DFT results

Formula; Space group; Method; Result
CHf3N; No. 70; r2SCAN, with independent particles; "optical constant k of the film at 193 nm 1.49; refractive index n of the film at 193 nm 2.26"
B4Hf3In; No. 187; r2SCAN, with independent particles; "optical constant k of the film at 193 nm 1.89; refractive index n of the film at 193 nm 1.98; thickness needed to block 193 nm light to OD 3 56 nm"
TaNbO2; R-3m; r2SCAN, with independent particles; "optical constant k of the film at 193 nm 1.67; refractive index n of the film at 193 nm 1.71; thickness needed to block 193 nm light to OD 3 65 nm"
CaBe2Ge2-type Ir2PrSi2; -; r2SCAN, with independent particles; "optical constant k of the film at 193 nm 1.84; refractive index n of the film at 193 nm 2.07; thickness needed to block 193 nm light to OD 3 57 nm"